Calculated properties

## N-covered Ag(111) at a coverage of 1.2 N atoms/nm², starting from the clean surface, surface area of 0.86 nm² per cell
r2SCAN+rVV10 results
remark: from a provisional projection
mean ICOHP of the intact back bonds to Ag before the modification (surface Ag bonded to 1 N of the added atoms): -0.62 eV
mean ICOHP of the intact back bonds to Ag after the modification (surface Ag bonded to 1 N of the added atoms): -0.53 eV